DFT results

Ca₂La₃Sn₃ [P6₃/mcm, No. 193], neutral tin monovacancy, 32-atom host supercell
functional: HISS
remark: doubtful: the average over energy may be far from the value at the Fermi level itself, and can even change the other way
DOS near EF (about ±0.4 eV): 0.419 states/eV per atom

SrMnP [P4/nmm, No. 129], neutral oxygen interstitial defect, 24-atom host supercell
functional: HSE06
DOS near EF (about ±0.4 eV): 0.302 states/eV per atom
spin polarization around the Fermi energy: -12.15 %
net spin magnetic moment per cell: 18.04 Bohr magnetons
largest single-site spin moment (m_max): 3.073 Bohr magnetons

TiNi₅Si [P4/mmm, No. 123], neutral nickel monovacancy (11-fold site), 28-atom host supercell
functional: HSE06
DOS near EF (about ±0.4 eV): 0.262 states/eV per atom

Fe4CoGe2 [R-3m], neutral Ge vacancy, 28-atom cell
functional: SOGGA11
DOS near EF (about ±0.4 eV): 0.908 states/eV per atom
spin polarization around the Fermi energy: -4.93 %
largest single-site spin moment (m_max): 2.352 Bohr magnetons

CaTi₃Bi₄ [Fmmm, No. 69], titanium-site tantalum (site 2 of 2), sublattice concentration 1/12
functional: mBEEF
DOS near EF (about ±0.4 eV): 0.444 states/eV per atom

Ti4CuNi [P4/mmm]
functional: LDA
DOS near EF (about ±0.4 eV): 0.815 states/eV per atom

Ca2HfPt4Ga3 [P-4m2], neutral Hf interstitial, 30-atom cell
functional: r2SCAN+SOC
DOS near EF (about ±0.4 eV): 0.463 states/eV per atom

HfZr₃WC₅ [R3m, No. 160], neutral carbon monovacancy (site 4 of 5), 30-atom host supercell
functional: r2SCAN
DOS near EF (about ±0.4 eV): 0.192 states/eV per atom

TiMoNi₂Al₄ [Pmm2, No. 25], molybdenum-site manganese, sublattice concentration 1/4
functional: HISS
DOS near EF (about ±0.4 eV): 0.293 states/eV per atom
spin polarization around the Fermi energy: 13.30 %
net spin magnetic moment per cell: 7.952 Bohr magnetons
largest single-site spin moment (m_max): 4.054 Bohr magnetons

WCr3 [P4/mmm]
functional: PBEsol
DOS near EF (about ±0.4 eV): 0.750 states/eV per atom
spin polarization around the Fermi energy: -2.84 %
largest single-site spin moment (m_max): 0.275 Bohr magnetons

PtTe [R3̄m, No. 166]
functional: OFR2
DOS near EF (about ±0.4 eV): 0.459 states/eV per atom

Mo6PtNi [P4/mmm], neutral Mo-on-Pt antisite, 32-atom cell
functional: PBEsol
DOS near EF (about ±0.4 eV): 0.916 states/eV per atom

Ti₅Ge [C2/m, No. 12]
functional: optB88-vdW
DOS near EF (about ±0.4 eV): 1.287 states/eV per atom

low-temperature orthorhombic lanthanum copper oxide, copper-site niobium, sublattice concentration 1/4
functional: HSE06
DOS near EF (about ±0.4 eV): 0.000 states/eV per atom

CuAu₂Te₄ [C2/m, No. 12], tellurium-site bromine (7-fold site), sublattice concentration 1/16
functional: PBEsol
DOS near EF (about ±0.4 eV): 0.482 states/eV per atom

Ca₂Pd₂Ag [C2/m, No. 12], silver-site cadmium, sublattice concentration 1/6
functional: vdW-DF2
DOS near EF (about ±0.4 eV): 0.364 states/eV per atom